Calculated properties

compound & space group & system & method & remark & result \\
\hline
La/H co-substituted tetragonal Hf₀.₅Zr₀.₅O₂ of space group P42/nmc, with La on 3.12% of cation sites and H on 1.56% of anion sites & - & stress-free, one quasi-random Zr16Hf15LaO63H cell & hybrid DFT (HSE06) & not checked against measurements & calculated bandgap (counting any defect levels) 5.7 eV \\
H₃O⁺-assisted cleavage of the Sn–O bond by HF in water for the SnF₃-OSn(OH)₃ cluster model of SnO₂ & - & 3 further explicit waters, etchant at 1 mol/L, its parts already together, a path on which the metal first binds the new group & r2SCAN-D4/SMD//B3LYP-D4 & this method missed its lab check; a structure keeps a stray imaginary mode; includes the metal's uptake of water; the metal may hold too few waters; forms with a further bridge, which can be much lower, were left out & ΔG of the product complex vs. separated reactants (25 °C) -182.7 kJ/mol \\
bare tetragonal SrTiO3(001), SrO-ended & - & ordered monolayer of the amine C6H7N (R-NH2 → RNH2*, R = phenyl) & r2SCAN+rVV10 on rev-vdW-DF2 geometries & not checked against measurements; a small difference, which magnifies errors; at one density or more, protons moved, so the layer isn't quite the equation's product & ΔE per added molecule (2.20 → 3.30 molecules/nm², ΔE < 0 favorable) -0.9 eV; ΔE per added molecule (3.30 → 4.95 molecules/nm², ΔE < 0 favorable) -1.0 eV \\
SiC & P6₃mc, No. 186 & substitutional Ga on the Si site at the Si-core 90° Shockley partial in the basal plane, 4H polytype, Burgers vector 1/3⟨1-100⟩, line along ⟨11-20⟩, glide plane (0001), core structure: glide set, with the single-period reconstruction, one defect per 12.3 Å of line & DFT (r2SCAN) & - & distance between Ga and its closest neighboring atom at the core, charge -1 2.02 Å; net atomic charge of Ga at the dislocation core from Löwdin population analysis, charge state -1 0.54 e; distance of the lowest-energy site from the dislocation core centre, charge state -1 2.4 Å; Voronoi excess volume, before segregation, of its most favourable core site at charge -1 6.2 % \\
reaction Hf(HN(CH3)2)(N(CH3)2)3(NH2)* → Hf(N(CH3)2)3(NH2)* + HN(CH3)2* on Hf/N-terminated HfN(100) & - & - & harmonic transition-state theory on RPBE//rev-vdW-DF2 & - & base-10 logarithm of the forward reaction rate constant in s⁻¹ at 200 °C 10.0; base-10 logarithm of the forward reaction rate constant in s⁻¹ at 300 °C 10.5; base-10 logarithm of the forward reaction rate constant in s⁻¹ at 400 °C 10.9; 300 °C reverse rate constant per site at unit coverages, log10(k/s⁻¹) -0.4 \\
diffusion of the pair of substitutional W and a vacancy on Cu sites along the (211) twin boundary in θ-CuAl2 & - & - & DFT (r2SCAN) & not checked against measurements; the defect's lowest form includes an antisite, and might come apart & ΔE_seg (reference: same defect in bulk CuAl₂, negative = segregation favored) -1.05 eV \\
aqueous conversion of [WCl(OH)4(H2O)]⁻ (octahedral, triplet) to [WCl(OH)4]⁻ (trigonal bipyramidal, triplet) & - & balanced by liquid water & PBE0-D3(BJ)/SMD//B3LYP-D4 with no outer waters & not checked against measurements & standard free energy change ΔG° at 25 °C -6.6 kJ/mol \\
pristine (111) facet of Au & - & ordered monolayer of the phosphonic acid C11H25O3P (R-PO(OH)2 → RPO3H* + ½ H2, R = undecyl), 3.43 molecules per nm², 1 per cell & rev-vdW-DF2 & this kind of calculation missed its lab check; such changes were mostly too negative; without the herringbone reconstruction & ΔWF upon coating -0.75 eV \\
addition WO₂Cl₂(g) + H₂S(g) → WO(OH)(SH)Cl₂(g) & - & - & ωB97M-V//ωB97X-D3(BJ) & not checked against measurements & Δ‡H at 298 K (singlet PES, referenced to separated reactants) 70.0 kJ/mol \\
reaction NbF₂Cl₃(g) + e⁻ → NbFCl₃⁺(g) + F⁻(g) + e⁻ & - & - & CCSD(T)//ωB97X-D3(BJ) & not checked against measurements; some of this molecule's thresholds have a large triples correction & 0 K thermochemical threshold energy 9.30 eV \\
InP & F-43m & recoiling P atom, bonded to 4 In, 144-atom cell at 0 K, kicked about 3° off [100], 52° from pointing at a bonded neighbour, on a line that passes 1.9 Å from the In atom 4.5 Å ahead, one trajectory after a recoil of 10.9 eV & r2SCAN molecular dynamics & - & instantaneous KE of the primary recoil (t = 38.62 fs) 3.34 eV; instantaneous KE of the primary recoil (t = 58.64 fs) 1.21 eV; instantaneous KE of the primary recoil (t = 88.5 fs) 0.14 eV; instantaneous KE of the primary recoil (t = 130.24 fs) 0.11 eV; instantaneous KE of the primary recoil (t = 192.85 fs) 0.48 eV; instantaneous KE of the primary recoil (t = 291.98 fs) 0.15 eV \\
an extra Y atom in porous organosilicate glass (SiCOH) with two methyl groups to three Si & - & charge +1, mean over cells' lowest sites & DFT (r2SCAN) & the glass is a bond-switching model & atoms-in-molecules (AIM) charge on Y 2.28 e; total magnetisation 0.0 μ_B \\